Simulation summary

SnHfO$_{3}$ (space group R3m)
functional: SevenNet-l3i5 (machine-learned potential)
bulk modulus: 119 GPa

Sc$_{7}$AlN$_{8}$ (space group P4/mmm)
functional: PET-OMAD-S (machine-learned potential)
bulk modulus: 194 GPa

Sc$_{2}$SbSe (space group P$\bar{6}$m2)
functional: LDA
bulk modulus: 83 GPa

Li3Lu2ScSe6 (space group P-31m)
functional: PBEsol
bulk modulus: 46 GPa

SnPtTe$_{4}$ (space group Imma)
functional: PET-OMAD-S (machine-learned potential)
bulk modulus: 25 GPa

CsBe$_{4}$As$_{3}$ (space group P4/mmm)
functional: r²SCAN
bulk modulus: 50 GPa

BaScS$_{2}$F (space group P4/mmm)
functional: PBEsol
bulk modulus: 77 GPa

Cr$_{2}$CSn (space group P6$_{3}$/mmc)
functional: PBEsol
bulk modulus: 167 GPa

RbNaOsO$_{4}$ (space group I$\bar{4}$)
functional: MACE-MPA-0 (machine-learned potential)
bulk modulus: 25 GPa

MgYGaGe$_{2}$ (space group P3m1)
functional: HSE06
bulk modulus: 68 GPa

YVB$_{4}$ (space group P6/mmm)
functional: PBEsol
bulk modulus: 224 GPa

SrAu$_{2}$CuSn (space group I$\bar{4}$m2)
functional: PET-MAD-S 1.6 (machine-learned potential)
bulk modulus: 67 GPa

KLiHgTe$_{2}$ (space group I$\bar{4}$m2)
functional: PET-OMAD-S (machine-learned potential)
bulk modulus: 20 GPa

PdNiGa (space group P4/nmm)
functional: PET-OMat-S (machine-learned potential)
bulk modulus: 149 GPa

Al$_{2}$Ga$_{2}$P$_{2}$BiSb (space group Pmm2)
functional: HSE06
bulk modulus: 65 GPa

V$_{2}$MoFe (space group Fm$\bar{3}$m)
functional: MACE-MPA-0 (machine-learned potential)
bulk modulus: 273 GPa